Relaxed structures from a DFT study of Ti on Si's site next to a vacancy of Si in SiC (P63mc)

They can include metastable forms and reference structures, such as a clean host or a free molecule. Learned potentials proposed many of the starting structures, and made any amorphous part.

A periodic cell (C200Si198Ti, charge -3, net moment 1 μB), relaxed in DD-r2SCAN (15.1% exact exchange):
399
Lattice="15.3472 0 0 -7.6736 13.291 0 0 0 20.0951" pbc="T T T"
Si 3.068 -0.001 0.009
Si 6.137 0 0.003
Si 9.208 0.001 0.001
Si 12.278 0.001 0.001
Si -1.534 2.656 0.004
Si 1.536 2.654 0.007
Si 4.602 2.655 0.006
Si 7.673 2.657 0.002
Si 10.743 2.658 0.002
Si -3.07 5.315 0.002
Si -0.001 5.314 0.001
Si 3.07 5.314 0.001
Si 6.139 5.315 0.002
Si 9.208 5.316 0.002
Si -4.604 7.975 0.002
Si -1.536 7.974 0.001
Si 1.535 7.973 0.001
Si 4.605 7.974 0.001
Si 7.674 7.975 0.002
Si -6.138 10.636 0.007
Si -3.071 10.634 0.003
Si -0.001 10.633 0
Si 3.07 10.633 0.001
Si 6.14 10.632 0
Si -7.671 13.29 0.008
C 9.209 -0.001 1.88
C 12.276 0 1.876
C -1.534 2.656 1.882
C 1.537 2.653 1.887
C 4.603 2.655 1.887
C 7.674 2.657 1.883
C 10.744 2.657 1.883
C -3.069 5.315 1.884
C -0.001 5.314 1.879
C 3.071 5.315 1.878
C 6.14 5.315 1.882
C 9.209 5.316 1.883
C -4.604 7.974 1.883
C -1.534 7.972 1.881
C 1.535 7.972 1.881
C 4.604 7.973 1.882
C 7.674 7.974 1.882
C -6.138 10.636 1.887
C -3.068 10.631 1.88
C 0.002 10.631 1.878
C 3.07 10.631 1.88
C 6.139 10.629 1.874
C -7.672 13.287 1.884
C -4.603 13.288 1.886
C -1.533 13.29 1.881
Si 0 1.765 2.528
Si 3.069 1.76 2.537
Si 6.138 1.769 2.519
Si 9.209 1.77 2.516
Si 12.281 1.769 2.519
Si -1.533 4.426 2.518
Si 1.536 4.427 2.514
Si 4.603 4.427 2.516
Si 7.674 4.429 2.516
Si 10.744 4.429 2.517
Si -3.069 7.088 2.516
Si 0.001 7.085 2.515
Si 3.07 7.085 2.515
Si 6.14 7.088 2.515
Si 9.209 7.089 2.516
Si -4.604 9.749 2.52
Si -1.534 9.746 2.514
Si 1.536 9.745 2.514
Si 4.607 9.747 2.516
Si 7.674 9.75 2.517
Si -6.135 12.41 2.546
Si -3.071 12.404 2.53
Si 0.001 12.403 2.514
Si 3.072 12.405 2.515
Si 6.138 12.402 2.518
C -0.003 1.768 4.4
C 3.072 1.761 4.419
C 6.141 1.771 4.401
C 9.21 1.77 4.402
C 12.279 1.77 4.403
C -1.535 4.428 4.403
C 1.536 4.432 4.389
C 4.606 4.431 4.398
C 7.675 4.429 4.402
C 10.744 4.429 4.403
C -3.069 7.087 4.403
C 0.002 7.084 4.4
C 3.071 7.085 4.401
C 6.14 7.088 4.4
C 9.209 7.088 4.402
C -4.603 9.745 4.4
C -1.528 9.74 4.395
C 1.538 9.742 4.399
C 4.604 9.743 4.399
C 7.672 9.746 4.397
C -6.133 12.411 4.423
C -3.066 12.403 4.4
C 0.008 12.4 4.394
C 3.07 12.403 4.398
C 6.131 12.399 4.378
Si -1.525 2.649 5.037
Si 1.532 2.638 5.03
Si 4.599 2.655 5.03
Si 7.672 2.654 5.029
Si 10.748 2.653 5.029
Si -3.066 5.314 5.029
Si 0.005 5.308 5.029
Si 3.068 5.309 5.029
Si 6.137 5.316 5.026
Si 9.209 5.317 5.027
Si -4.603 7.98 5.029
Si -1.531 7.972 5.025
Si 1.536 7.97 5.025
Si 4.604 7.974 5.026
Si 7.673 7.981 5.026
Si -6.142 10.645 5.033
Si -3.064 10.636 5.028
Si 0.002 10.63 5.023
Si 3.073 10.632 5.024
Si 6.141 10.643 5.033
Si -1.533 13.282 5.028
Si 1.539 13.286 5.026
Si 4.615 13.283 5.034
Si 0.001 -0.001 5.096
Si 3.064 -0.001 5.15
C 1.532 2.852 6.846
C 6.194 0 6.896
C 9.218 -0.001 6.906
C 12.253 0.005 6.91
C 4.62 2.667 6.896
C 7.681 2.66 6.91
C 10.741 2.659 6.909
C 13.804 2.657 6.912
C -0.007 5.32 6.91
C 3.08 5.319 6.911
C 6.144 5.32 6.906
C 9.209 5.317 6.908
C 12.276 5.315 6.91
C -1.528 7.963 6.905
C 1.537 7.969 6.907
C 4.604 7.97 6.907
C 7.673 7.972 6.905
C 10.743 7.972 6.91
C -3.045 10.594 6.897
C 0.007 10.627 6.905
C 3.071 10.629 6.906
C 6.136 10.616 6.91
C 9.203 10.629 6.895
C 7.563 13.248 6.87
C -4.46 13.225 6.957
Si 4.632 0.878 7.511
Si 7.691 0.881 7.535
Si 10.747 0.88 7.534
Si 13.852 0.858 7.523
Si 3.081 3.521 7.548
Si 6.141 3.545 7.537
Si 9.211 3.545 7.536
Si 12.283 3.536 7.536
Si -1.532 6.199 7.536
Si 1.536 6.192 7.535
Si 4.606 6.203 7.536
Si 7.674 6.207 7.535
Si 10.744 6.205 7.536
Si -3.06 8.853 7.534
Si 0.002 8.857 7.532
Si 3.072 8.859 7.532
Si 6.139 8.866 7.532
Si 9.204 8.876 7.534
Si -4.594 11.516 7.51
Si -1.538 11.522 7.524
Si 1.539 11.519 7.531
Si 4.615 11.525 7.527
Si 7.685 11.587 7.518
Si -0.01 3.526 7.552
C 7.706 0.888 9.428
C 10.741 0.887 9.428
C 13.779 0.886 9.426
C 4.758 0.994 9.368
C 9.213 3.548 9.427
C 12.275 3.546 9.428
C -0.017 3.573 9.435
C 3.076 3.554 9.435
C 6.16 3.58 9.428
C -1.536 6.204 9.428
C 1.534 6.206 9.428
C 4.606 6.209 9.429
C 7.675 6.204 9.426
C 10.743 6.2 9.427
C -3.055 8.836 9.426
C 9.189 8.831 9.425
C 0 8.861 9.425
C 3.068 8.861 9.426
C 6.135 8.859 9.427
C -4.622 11.344 9.368
C -1.54 11.523 9.42
C 1.535 11.519 9.425
C 4.599 11.518 9.425
C 7.667 11.518 9.424
C 1.413 0.97 9.574
Ti 3.005 0.046 9.737
Si -0.01 0.019 10.03
Si 6.149 0.019 10.034
Si 9.218 0.003 10.045
Si 12.277 0.003 10.04
Si 13.816 2.648 10.038
Si 1.518 2.663 10.049
Si 4.626 2.68 10.037
Si 7.677 2.661 10.04
Si 10.746 2.657 10.042
Si -3.069 5.314 10.042
Si -0.005 5.32 10.047
Si 3.07 5.315 10.045
Si 6.145 5.328 10.045
Si 9.209 5.318 10.042
Si -1.534 7.969 10.044
Si 1.534 7.976 10.043
Si 4.605 7.978 10.043
Si 7.667 7.97 10.043
Si 10.74 7.976 10.038
Si -3.083 10.621 10.031
Si -0.008 10.639 10.038
Si 3.071 10.636 10.041
Si 6.145 10.642 10.036
Si 9.193 10.614 10.027
C 3.074 0.001 11.939
C 6.143 0.003 11.927
C 9.209 -0.001 11.934
C -1.537 2.66 11.933
C 4.607 2.668 11.931
C 7.674 2.661 11.931
C 10.742 2.659 11.932
C -3.07 5.318 11.932
C -0.002 5.326 11.938
C 3.069 5.325 11.936
C 6.138 5.323 11.935
C 9.207 5.318 11.932
C -4.606 7.976 11.93
C -1.534 7.977 11.934
C 1.533 7.978 11.933
C 4.602 7.978 11.933
C 7.669 7.975 11.934
C -3.07 10.631 11.926
C -0.002 10.635 11.929
C 3.066 10.634 11.932
C 6.133 10.633 11.932
C 9.202 10.63 11.926
C 4.597 13.289 11.936
C 7.648 13.284 11.947
C 1.53 2.692 11.955
Si 0.007 1.769 12.547
Si 3.059 1.756 12.527
Si 6.132 1.772 12.55
Si -4.609 9.756 12.547
Si -6.13 12.425 12.523
Si -3.092 12.42 12.529
Si 9.207 1.773 12.554
Si 12.281 1.77 12.554
Si -1.533 4.429 12.555
Si 1.534 4.436 12.568
Si 4.601 4.43 12.556
Si 7.671 4.432 12.555
Si 10.743 4.431 12.554
Si -3.071 7.092 12.554
Si -0.003 7.092 12.559
Si 3.069 7.091 12.557
Si 6.137 7.092 12.558
Si 9.206 7.093 12.554
Si -1.542 9.753 12.552
Si 1.531 9.75 12.554
Si 4.605 9.75 12.555
Si 7.674 9.755 12.552
Si -0.007 12.409 12.553
Si 3.069 12.407 12.558
Si 6.138 12.407 12.562
C 3.069 1.78 14.446
C 6.138 1.774 14.448
C 9.207 1.773 14.45
C 7.672 4.432 14.45
C 10.742 4.432 14.449
C -3.071 7.09 14.449
C 9.207 7.09 14.449
C -4.606 9.749 14.447
C -1.536 9.748 14.448
C 1.533 9.749 14.449
C -6.144 12.404 14.444
C -3.064 12.403 14.446
C -0.001 12.406 14.449
C -0.001 1.774 14.451
C 12.277 1.773 14.451
C -1.535 4.432 14.452
C 1.533 4.442 14.463
C 4.603 4.435 14.452
C -0.002 7.092 14.453
C 3.068 7.092 14.452
C 6.137 7.091 14.453
C 4.601 9.747 14.451
C 7.67 9.748 14.45
C 3.066 12.405 14.453
C 6.13 12.402 14.459
Si 3.068 0.002 15.049
Si 9.205 0 15.067
Si 12.277 -0.001 15.07
Si -1.532 2.657 15.067
Si 1.537 2.659 15.063
Si 4.598 2.657 15.063
Si 7.67 2.658 15.066
Si 10.743 2.658 15.067
Si -3.069 5.318 15.067
Si -0.001 5.319 15.072
Si 3.068 5.32 15.072
Si 6.136 5.317 15.068
Si 9.207 5.318 15.067
Si -4.606 7.98 15.065
Si -1.537 7.978 15.067
Si 1.533 7.977 15.069
Si 4.602 7.977 15.069
Si 7.672 7.979 15.067
Si -6.141 10.641 15.061
Si -3.071 10.639 15.062
Si -0.003 10.635 15.066
Si 3.068 10.634 15.068
Si 6.137 10.634 15.07
Si -7.673 13.29 15.061
Si -1.54 13.29 15.063
C 3.069 0.001 16.948
C -0.001 0 16.954
C 6.138 0.001 16.953
C 9.207 0.001 16.954
C 12.276 0.001 16.957
C -1.536 2.659 16.955
C 1.534 2.659 16.955
C 4.604 2.659 16.954
C 7.673 2.659 16.954
C 10.742 2.659 16.954
C -3.071 5.317 16.954
C -0.002 5.318 16.958
C 3.07 5.318 16.958
C 6.139 5.317 16.955
C 9.208 5.317 16.954
C -4.605 7.975 16.954
C -1.536 7.975 16.954
C 1.534 7.976 16.955
C 4.603 7.975 16.955
C 7.674 7.975 16.955
C -6.14 10.633 16.953
C -3.071 10.633 16.953
C -0.001 10.633 16.954
C 3.068 10.633 16.955
C 6.138 10.632 16.957
Si 1.535 0.885 17.581
Si 4.601 0.885 17.581
Si 7.671 0.886 17.582
Si 10.742 0.887 17.583
Si 13.814 0.886 17.584
Si 0.001 3.543 17.584
Si 3.068 3.542 17.583
Si 6.137 3.543 17.583
Si 9.207 3.544 17.582
Si 12.278 3.544 17.583
Si -1.536 6.203 17.584
Si 1.534 6.202 17.584
Si 4.604 6.203 17.584
Si 7.673 6.203 17.583
Si 10.742 6.204 17.582
Si -3.071 8.863 17.582
Si -0.002 8.861 17.582
Si 3.069 8.861 17.583
Si 6.139 8.861 17.583
Si 9.208 8.864 17.583
Si -4.606 11.522 17.58
Si -1.538 11.52 17.581
Si 1.533 11.52 17.582
Si 4.604 11.52 17.583
Si 7.675 11.521 17.583
C 1.536 0.884 19.472
C 4.603 0.885 19.473
C 7.673 0.886 19.472
C 10.742 0.887 19.471
C 13.813 0.885 19.473
C 0.001 3.543 19.474
C 3.069 3.543 19.474
C 6.138 3.543 19.474
C 9.208 3.544 19.473
C 12.278 3.544 19.473
C -1.536 6.202 19.473
C 1.534 6.202 19.473
C 4.605 6.202 19.473
C 7.674 6.202 19.473
C 10.743 6.202 19.473
C -3.07 8.86 19.472
C 0 8.86 19.472
C 3.069 8.86 19.473
C 6.139 8.859 19.471
C 9.208 8.862 19.474
C -4.604 11.519 19.472
C -1.535 11.518 19.471
C 1.535 11.519 19.471
C 4.604 11.518 19.471
C 7.674 11.518 19.472

A periodic cell (C200Si198Ti, charge -2, net moment 2 μB), relaxed in r2SCAN:
399
Lattice="15.3893 0 0 -7.6947 13.3275 0 0 0 20.1545" pbc="T T T"
Si 0.001 0 0.002
Si 3.077 0 0.001
Si 6.155 0.001 -0.001
Si 9.234 0.001 0
Si 12.311 0.001 0
Si -1.539 2.665 0.002
Si 1.539 2.664 0.002
Si 4.616 2.665 0.001
Si 7.695 2.666 0.001
Si 10.773 2.666 0.002
Si -3.078 5.331 0.002
Si -0.001 5.331 0
Si 3.079 5.331 -0.001
Si 6.156 5.331 0.001
Si 9.234 5.331 0.001
Si -4.617 7.996 0.001
Si -1.54 7.996 0
Si 1.539 7.996 0
Si 4.617 7.996 0.001
Si 7.695 7.996 0.001
Si -6.155 10.663 0.001
Si -3.079 10.662 -0.001
Si -0.001 10.662 -0.001
Si 3.078 10.663 0
Si 6.156 10.661 -0.001
C 0.001 -0.001 1.886
C 3.08 -0.001 1.885
C 6.158 0.001 1.884
C 9.235 0 1.887
C 12.31 0.001 1.884
C -1.539 2.665 1.887
C 1.54 2.665 1.886
C 4.617 2.665 1.887
C 7.696 2.666 1.888
C 10.773 2.665 1.889
C -3.077 5.33 1.889
C -0.001 5.331 1.884
C 3.08 5.332 1.882
C 6.157 5.331 1.888
C 9.234 5.331 1.889
C -4.616 7.995 1.888
C -1.538 7.995 1.887
C 1.539 7.996 1.887
C 4.617 7.996 1.888
C 7.695 7.996 1.888
C -6.155 10.662 1.887
C -3.077 10.66 1.884
C 0.001 10.661 1.885
C 3.078 10.662 1.887
C 6.156 10.66 1.882
Si 0.002 1.776 2.525
Si 3.078 1.773 2.528
Si 6.155 1.777 2.521
Si 9.234 1.777 2.522
Si 12.314 1.776 2.523
Si -1.537 4.441 2.523
Si 1.54 4.444 2.517
Si 4.616 4.442 2.52
Si 7.695 4.442 2.522
Si 10.774 4.442 2.523
Si -3.077 7.108 2.522
Si 0.001 7.106 2.521
Si 3.078 7.107 2.521
Si 6.156 7.108 2.521
Si 9.234 7.108 2.522
Si -4.616 9.774 2.521
Si -1.538 9.773 2.519
Si 1.54 9.773 2.521
Si 4.618 9.774 2.521
Si 7.694 9.775 2.52
Si -6.152 12.441 2.528
Si -3.076 12.438 2.52
Si 0.001 12.439 2.519
Si 3.08 12.44 2.521
Si 6.155 12.437 2.517
C 0.001 1.776 4.408
C 3.08 1.773 4.414
C 6.157 1.777 4.412
C 9.235 1.777 4.416
C 12.314 1.776 4.416
C -1.537 4.441 4.416
C 1.541 4.448 4.396
C 4.617 4.445 4.41
C 7.695 4.442 4.415
C 10.774 4.442 4.416
C -3.077 7.107 4.416
C 0.001 7.106 4.413
C 3.079 7.108 4.413
C 6.156 7.108 4.413
C 9.234 7.108 4.415
C -4.616 9.772 4.412
C -1.535 9.77 4.409
C 1.541 9.773 4.413
C 4.618 9.773 4.413
C 7.693 9.772 4.41
C -6.151 12.439 4.414
C -3.072 12.436 4.4
C 0.005 12.437 4.409
C 3.08 12.439 4.413
C 6.152 12.435 4.396
Si -1.529 2.66 5.047
Si 4.612 2.666 5.039
Si 7.693 2.664 5.042
Si 10.777 2.663 5.042
Si -3.074 5.329 5.042
Si 0.007 5.325 5.043
Si 3.074 5.327 5.042
Si 6.153 5.331 5.04
Si 9.234 5.331 5.041
Si -4.616 7.999 5.042
Si -1.536 7.995 5.039
Si 1.54 7.994 5.039
Si 4.616 7.997 5.04
Si 7.694 7.999 5.04
Si -6.159 10.666 5.039
Si -3.074 10.664 5.037
Si 0.001 10.662 5.038
Si 3.08 10.662 5.039
Si 6.158 10.668 5.042
Si -1.539 13.323 5.037
Si 1.542 13.326 5.039
Si 4.625 13.324 5.043
Si 0.01 0.004 5.052
Si 3.073 0.003 5.079
Si 1.541 2.655 5.052
C 6.182 0 6.917
C 9.24 -0.001 6.925
C 12.304 0.002 6.929
C -1.54 2.666 6.932
C 4.624 2.679 6.915
C 7.698 2.668 6.93
C 10.773 2.666 6.929
C 1.54 2.821 6.865
C -3.078 5.33 6.929
C -0.005 5.336 6.929
C 3.087 5.338 6.929
C 6.159 5.334 6.926
C 9.234 5.331 6.929
C -1.535 7.992 6.925
C 1.54 7.996 6.927
C 4.617 7.997 6.927
C 7.693 7.993 6.926
C 10.772 7.993 6.929
C -3.065 10.64 6.917
C 9.226 10.649 6.915
C 0.003 10.661 6.926
C 3.079 10.662 6.927
C 6.154 10.651 6.929
C -4.475 13.246 6.905
C 7.561 13.249 6.865
Si 4.629 0.908 7.547
Si -4.627 11.531 7.547
Si 7.703 0.887 7.559
Si 10.777 0.887 7.559
Si 13.875 0.89 7.567
Si 0.012 3.532 7.567
Si 3.071 3.531 7.562
Si 6.154 3.557 7.559
Si 9.236 3.553 7.559
Si 12.318 3.55 7.56
Si -1.535 6.217 7.559
Si 1.54 6.212 7.556
Si 4.617 6.22 7.559
Si 7.694 6.22 7.558
Si 10.774 6.218 7.559
Si -3.073 8.879 7.559
Si 0.001 8.884 7.556
Si 3.079 8.885 7.557
Si 6.155 8.885 7.559
Si 9.23 8.885 7.559
Si -1.544 11.554 7.551
Si 1.54 11.551 7.556
Si 4.624 11.553 7.556
Si 7.711 11.568 7.562
C 4.75 0.986 9.401
C -4.634 11.386 9.401
C -1.545 11.554 9.449
C 7.721 0.889 9.455
C 10.774 0.889 9.455
C 13.83 0.887 9.46
C -0.009 3.573 9.46
C 3.081 3.562 9.458
C 6.173 3.584 9.455
C 9.238 3.555 9.455
C 12.312 3.554 9.456
C -1.539 6.219 9.455
C 1.538 6.223 9.455
C 4.617 6.225 9.456
C 7.695 6.219 9.454
C 10.774 6.215 9.455
C -3.065 8.861 9.455
C 0 8.886 9.453
C 3.076 8.886 9.454
C 6.152 8.882 9.456
C 9.216 8.855 9.455
C 4.613 11.549 9.455
C 7.69 11.544 9.458
C 1.538 11.55 9.453
C 1.446 0.942 9.601
Ti 3.037 0.023 9.917
Si 0.004 0.013 10.076
Si 6.165 0.015 10.067
Si 9.242 0.002 10.076
Si 12.312 0.002 10.076
Si -1.53 2.661 10.073
Si 1.53 2.656 10.076
Si 4.63 2.69 10.07
Si 7.696 2.669 10.073
Si 10.776 2.665 10.075
Si -3.075 5.328 10.075
Si -0.001 5.33 10.076
Si 3.076 5.328 10.074
Si 6.159 5.341 10.077
Si 9.234 5.331 10.074
Si -1.536 7.988 10.076
Si 1.538 7.996 10.074
Si 4.615 7.997 10.076
Si 7.688 7.988 10.077
Si 10.771 7.993 10.073
Si -3.086 10.646 10.067
Si 9.219 10.638 10.07
Si -0.006 10.666 10.072
Si 3.078 10.663 10.074
Si 6.158 10.665 10.074
C 3.08 -0.001 12.03
C 6.157 0.002 11.964
C 9.233 -0.001 11.969
C -1.54 2.666 11.969
C 1.535 2.693 11.989
C 4.616 2.672 11.968
C 7.694 2.667 11.966
C 10.772 2.666 11.968
C -3.078 5.332 11.968
C -0.001 5.338 11.971
C 3.076 5.337 11.97
C 6.154 5.336 11.97
C 9.233 5.332 11.967
C -1.539 7.997 11.969
C 1.537 7.999 11.967
C 4.614 7.998 11.969
C 7.69 7.996 11.97
C 10.771 7.996 11.966
C -3.079 10.66 11.964
C -0.003 10.664 11.965
C 3.075 10.663 11.967
C 6.15 10.661 11.97
C 9.227 10.659 11.968
C 4.61 13.325 11.971
C 7.669 13.318 11.989
Si 0.006 1.774 12.591
Si 3.066 1.772 12.586
Si 6.149 1.778 12.591
Si 9.232 1.777 12.593
Si 12.314 1.776 12.594
Si -1.537 4.441 12.594
Si 1.537 4.447 12.605
Si 4.613 4.442 12.595
Si 7.692 4.443 12.594
Si 10.772 4.443 12.594
Si -3.079 7.109 12.593
Si -0.002 7.109 12.596
Si 3.076 7.109 12.595
Si 6.153 7.11 12.597
Si 9.231 7.11 12.594
Si -4.621 9.779 12.591
Si -1.545 9.776 12.592
Si 1.535 9.776 12.593
Si 4.615 9.775 12.595
Si 7.693 9.777 12.595
Si -3.09 12.446 12.589
Si -0.005 12.443 12.592
Si 3.076 12.44 12.596
Si 6.151 12.439 12.605
Si -6.157 12.452 12.586
C -0.001 1.778 14.497
C 3.077 1.787 14.499
C 6.154 1.778 14.493
C 9.232 1.778 14.493
C 12.31 1.777 14.494
C -1.539 4.444 14.494
C 4.615 4.447 14.495
C 7.693 4.444 14.493
C 10.771 4.443 14.492
C 1.537 4.453 14.504
C -3.079 7.109 14.493
C -0.002 7.111 14.495
C 3.076 7.111 14.495
C 6.153 7.109 14.495
C 9.232 7.109 14.493
C -4.619 9.775 14.493
C -1.54 9.774 14.492
C 1.537 9.775 14.493
C 4.613 9.773 14.495
C 7.69 9.773 14.495
C -6.165 12.435 14.499
C -3.071 12.435 14.499
C 0 12.44 14.492
C 3.075 12.439 14.495
C 6.146 12.435 14.504
Si 3.076 0.001 15.102
Si 6.153 -0.001 15.114
Si 9.231 0 15.113
Si 12.309 -0.001 15.117
Si -1.537 2.665 15.114
Si 1.539 2.669 15.113
Si 4.612 2.667 15.113
Si 7.691 2.665 15.112
Si 10.772 2.665 15.113
Si -3.078 5.332 15.113
Si -0.001 5.334 15.117
Si 3.076 5.334 15.117
Si 6.153 5.332 15.114
Si 9.232 5.332 15.113
Si -4.618 8 15.112
Si -1.54 7.999 15.113
Si 1.537 7.998 15.114
Si 4.614 7.998 15.115
Si 7.693 7.998 15.114
Si -6.159 10.666 15.113
Si -3.078 10.665 15.114
Si -0.003 10.664 15.112
Si 3.075 10.663 15.114
Si 6.152 10.662 15.117
Si 7.692 13.326 15.113
C 3.077 0.001 17.002
C 6.156 0.002 17.006
C 9.232 0.001 17.005
C 12.309 0.002 17.008
C 15.387 0.001 17.007
C -1.541 2.667 17.006
C 1.537 2.667 17.007
C 4.617 2.667 17.006
C 7.694 2.667 17.004
C 10.771 2.667 17.005
C -3.079 5.332 17.005
C -0.003 5.333 17.008
C 3.078 5.333 17.008
C 6.156 5.332 17.006
C 9.233 5.331 17.005
C -4.618 7.997 17.004
C -1.541 7.997 17.005
C 1.538 7.998 17.005
C 4.616 7.997 17.006
C 7.694 7.996 17.006
C -3.079 10.661 17.006
C -0.001 10.663 17.004
C 3.076 10.662 17.005
C 6.154 10.661 17.008
C 9.232 10.661 17.006
Si 1.539 0.889 17.633
Si 4.614 0.889 17.633
Si 7.693 0.89 17.635
Si 10.771 0.89 17.635
Si 13.85 0.889 17.636
Si -0.001 3.554 17.636
Si 3.077 3.554 17.635
Si 6.155 3.554 17.636
Si 9.233 3.554 17.635
Si 12.311 3.554 17.635
Si -1.541 6.22 17.635
Si 1.538 6.22 17.636
Si 4.617 6.22 17.636
Si 7.694 6.22 17.635
Si 10.772 6.22 17.635
Si -3.079 8.886 17.635
Si -0.002 8.886 17.634
Si 3.077 8.886 17.635
Si 6.155 8.885 17.636
Si 9.233 8.886 17.636
Si -4.618 11.553 17.633
Si -1.541 11.552 17.634
Si 1.538 11.552 17.634
Si 4.616 11.551 17.636
Si 7.695 11.552 17.635
C 1.539 0.888 19.529
C 4.617 0.889 19.529
C 7.695 0.89 19.53
C 10.771 0.89 19.53
C 13.85 0.889 19.531
C -0.001 3.554 19.531
C 3.078 3.554 19.53
C 6.156 3.554 19.531
C 9.234 3.555 19.531
C 12.311 3.554 19.531
C -1.541 6.22 19.53
C 1.538 6.22 19.53
C 4.618 6.22 19.53
C 7.695 6.219 19.531
C 10.772 6.219 19.531
C -3.078 8.884 19.53
C -0.001 8.885 19.53
C 3.078 8.885 19.531
C 6.156 8.884 19.53
C 9.234 8.884 19.531
C -4.617 11.551 19.529
C -1.539 11.551 19.529
C 1.539 11.551 19.53
C 4.616 11.551 19.53
C 7.694 11.55 19.53
